Calculated properties

CsLiCd₃O₄ (Cm), neutral O vacancy (site 3 of 4), supercell size: 27 atoms by AM05 → calculated largest energy gap near the Fermi level 1.256 eV, calculated energy of the lowest unoccupied state relative to the highest occupied state 1.256 eV
CsH₂I (Pmmn), I-site Te, site fraction 1/8 by r2SCAN → calculated largest energy gap near the Fermi level 3.188 eV, calculated energy of the lowest unoccupied state relative to the highest occupied state 0.599 eV